DFT results

* Na2ZrTe2Se (space group C2/m): r2SCAN+rVV10 distance to the convex hull 11 meV/atom, crystal binding energy relative to isolated atoms 3.91 eV/atom, ρ_calc 4.76 g/cm^3, formation energy per atom including spin-orbit coupling -1.251 eV/atom
* CaLaRh2 (space group #225): DFT-r2SCAN Fermi-level DOS projected onto Ca 3d orbitals (per eV per Ca atom) 0.22, Fermi-level DOS projected onto La 5d orbitals (per eV per La atom) 0.38, Fermi-level DOS projected onto La 4f orbitals (per eV per La atom) 0.036, Fermi-level DOS projected onto Rh 4d orbitals (per eV per Rh atom) 0.36
* tetragonal double perovskite Sr2ZnWO6: r2SCAN shifted to the HSE06 gap lowest photon energy with direct absorption coefficient α_dir ≥ 1 μm⁻¹ 4.73 eV, calculated energy difference ΔE (absorption onset minus band gap) 0.13 eV, lowest photon energy with direct absorption coefficient α_dir ≥ 10 μm⁻¹ 4.83 eV, absorption coefficient at 589 nm from direct transitions 0.00 per μm, ideal solar cell efficiency for a 0.5 μm thick absorber with direct absorption only 0.0 %
* Y4Ni2InSi4 (space group #12): DFT-r2SCAN C44 78.5 GPa, C55 55.6 GPa, C66 84.1 GPa, C15 -15.8 GPa, C25 6.3 GPa, C35 5.2 GPa